DFT results

Ca2HfGeO6 (No. 87) by r2SCANh → theoretical E_g (direct) 5.966 eV, median photon energy of the optical transitions 10.68 eV
In3GaSb4 (No. 24) by r2SCANh → theoretical energy gap 0.40 eV
CaCdV2O7 (C2) by r2SCAN → bulk modulus B_0 86 GPa
HgPbS2 (No. 115) by LDA (remark: without LO-TO splitting) → top zone-centre optical mode 275 1/cm
Ag3Rh3Ni6Al4 (No. 8) by vdW-DF2 → theoretical energy gap 0.00 eV
CuSiF6 (P-31c) by PBEsol → largest atomic spin magnetic moment 0.781 μ_B
Cl (No. 64), at 1.5 GPa by RS-DDH → theoretical E_g (direct) 5.258 eV
Hf3TiS8, two-dimensional (2D) nanosheet by HISS → theoretical E_g (direct) 1.992 eV
ZrWMo2S8 (No. 187) by LDA → N(E) within ~0.4 eV of E_F 0.143 states/eV per atom
InSb (R-3m) by HSE06 → N(E) within ~0.2 eV of E_F 0.503 states/eV per atom, ⟨v_F⟩ 11.68 10⁵ m/s
BaGe3O4 (No. 190), +2.4% biaxial strain in the (10-10) plane, other dimensions held by HSE06 → theoretical energy gap 3.20 eV
MgCd2Zn2O5 (No. 119), -0.8% biaxial strain in the (001) plane by r2SCAN → strain perpendicular to the (001) plane 1.184 %